| Formula | Symmetry | Theory | Remark | ΔH_mix relative to MoRh6Ga (P4/mmm) and MoIr6Ga (P4/mmm) [meV atom⁻¹] |
|---|---|---|---|---|
| MoIr5RhGa | Pmmm | vdW-DF-cx | doubtful: it includes the strain energy of another functional's geometry | -6.958 |